monoclinic In3Ga2Sn2 (space group C2/m, no. 12), (100) surface, 10.2 Å thick layer
functional: PBEsol
surface energy γ: 0.53 J/m²

monoclinic In4PAs3 (space group Cm, no. 8), (010) surface, 8.5 Å thick layer
functional: r2SCAN
E_vac − E_CBM: 3.95 eV